| Crystal | Space group | System | expt. | Functional | Remark | Result |
|---|---|---|---|---|---|---|
| a free-standing (0001) film of 6 cation layers cut from wurtzite (P63mc) ZnO | - | 2×2 cell, with 2 × (OH⁻ added on the positive face and H⁺ added on the negative face) per 36 Å² cell | - | PBEsol on r2SCAN+rVV10 geometries | not checked against measurements | surface energy (mean of both faces, relative to the crystal and free H2O at 0 K) 0.46 J m⁻²; E − E(bulk P63mc wurtzite + free H2O) at 0 K 86.9 meV per cation |
| freestanding SnO2 thin film with (001) surfaces and 3 cation layers derived from the orthorhombic α-PbO2-type structure (Pbcn) | - | indices in the a, b, c = 4.7, 5.7, 5.2 Å setting, adsorbate-free | - | LDA on r2SCAN+rVV10 geometries | not checked against measurements | surface energy (mean of both faces) 1.81 J m⁻²; energy relative to bulk rutile (P42/mnm) 1053.8 meV per cation; parent-crystal energy referenced to the bulk P42/mnm rutile phase 36.8 meV per cation; magnitude of the vacuum-level step across the film 0.00 eV |
| unsupported (100) thin film of β-phase (C2/m) Ga2O3 with a thickness of 6 cation layers | - | 5 H2O adsorbed per side per 35 Å², (2×1) surface unit cell, indices of the 12.2 × 3.0 × 5.8 Å bulk cell | - | PBEsol on r2SCAN+rVV10 geometries | the same calculation in r2SCAN+rVV10 missed its lab check | surface energy (mean of both faces, relative to the crystal and free H2O at 0 K) -1.08 J m⁻²; energy of adsorption on the initially bare film, per H2O (negative when energetically favoured) -0.739 eV |
| cobalt metal | Fm-3m | (5 -1 1) face, stepped surface with (100) terraces, unreconstructed | - | GGA-PBEsol | not checked against measurements | surface energy 3.06 J m⁻² |
| wolfram | Im-3m | (312) surface, stepped surface with (211) terraces, unreconstructed | W (Im-3m): mean surface energy 2.9 J/m² (crystal-vapor) | LDA on rescaled PBEsol geometries | not checked against measurements | surface energy 3.94 J m⁻² |
| Pbcn HfO2 (111) slab in vacuum (5 cation layers) | - | HF adsorbed on both surfaces at 1 per 48 Å² each, indexed to lattice parameters 4.9, 5.7 and 5.2 Å | - | one-shot HSE06 on r2SCAN+rVV10 orbitals and geometries | not checked against measurements; it may have no barrier to the lower form; only metastable | surface energy (mean of both faces, relative to the crystal and free HF at 0 K) 0.55 J m⁻²; energy with respect to the bulk monoclinic (P21/c) phase and isolated HF at 0 K 230.2 meV per cation |
| t-Hf0.5Zr0.5O2 (001) slab in vacuum (P42/nmc, 6 cation layers) | - | Miller indices referred to a 3.6 × 3.6 × 5.2 Å cell, alternating Hf and Zr planes, 1 O adsorbed as peroxide per 26 Å² cell on each surface | - | one-shot HSE06 on r2SCAN+rVV10 orbitals and geometries | not checked against measurements; it may have no barrier to the lower form; only metastable | surface energy (mean of both faces, relative to the crystal and free O2 at 0 K) 1.45 J m⁻²; energy with respect to the bulk monoclinic (P21/c) phase and isolated O2 at 0 K 512.5 meV per cation |
| freestanding (100) film of cubic-phase CeO2 (fluorite, space group Fm-3m) with a thickness of 6 cation layers | - | HCl uptake: 1 per 29 Å² per face | - | r2SCAN on r2SCAN+rVV10 geometries | not checked against measurements | surface energy (mean of both faces, relative to the crystal and free HCl at 0 K) 0.58 J m⁻²; relative energy vs. bulk cubic Fm-3m phase and free HCl at 0 K 178.1 meV per cation; energy of adsorption on the initially bare film, per HCl (negative when energetically favoured) -2.007 eV |